an isolated pair of neutral Ca and Mo atoms, lowest electronic state found, spin-unrestricted by scalar-relativistic r2SCAN → ⟨S**2⟩ at r = 0.6 Å 0.00, ⟨S**2⟩ at r = 0.7 Å 0.00, ⟨S**2⟩ at r = 0.8 Å 0.00, ⟨S**2⟩ at r = 0.9 Å 0.00, ⟨S**2⟩ at r = 1 Å 2.01, ⟨S**2⟩ at r = 1.1 Å 2.00